DFT results

1. bare Ru(0001), gain peak (mostly the antisymmetric C-H stretch of CH3 bonded to C) in the infrared difference spectrum (after less before, reacting groups only, field normal to the surface, 20 cm-1 line width) of the step AlMe2(OiPr) → AlMe(OiPr)* + Me*, 1.0 nm² cell: r2SCAN+rVV10 (remark: such values missed their lab check in r2SCAN+rVV10; the product may have lower forms) harmonic frequency ω 3103 cm^-1